Computed values

TbS2 in P21/c, wavelength: 193
functional: HSE06 with independent particles
linear absorption coefficient at a wavelength of 193 nm from HSE06 hybrid-functional bands: 135.17 per μm
electronic dielectric constant ε∞ (HSE06, IPA): 7.84